Computed values

Mg₄SiGeO₈ [F4̄3m] | PBEsol | hole mass (harmonic mean over directions) 2.129 m_e | shear modulus (Hill average) 107.6 GPa | Young's modulus (Hill average) 267.6 GPa | highest zone-centre vibration of the computed cell 778.6 cm⁻¹ | energy of mixing from Mg2SiO4 and Mg2GeO4 in the Fd-3m structure 4.437 meV/atom | Poisson's ratio (Hill average) 0.243
molybdenum tetraboride (MoB₄) [P6₃/mmc] | r2SCAN | elastic constant C33 938.2 GPa | elastic constant C44 193.4 GPa | Poisson's ratio (Hill average) 0.190 | longitudinal speed of sound in a polycrystal 10.25 km/s | transverse speed of sound in a polycrystal 6.341 km/s | elastic Debye temperature 1031 K
Ir4NiSi2 [R-3m], +1.5% biaxial strain in the (0001) plane | PBEsol (remark: without LO-TO splitting) | highest zone-center phonon frequency 376 cm⁻¹
MgTaN₂ [I4₁/amd] | PET-OMat-S (machine-learned potential) | lowest optical phonon at the zone centre (negative if imaginary) 111.4 cm⁻¹